HfZr2Se6 [P-31m], P-31m order with 67% unlike pairs / rev-vdW-DF2 / mean atomic volume: 25.2 Å³/atom
MoCr2Ge [Ama2] / vdW-DF2 (remark: doubtful: it includes the strain energy of another functional's geometry) / ΔE_f: 0.17 eV/atom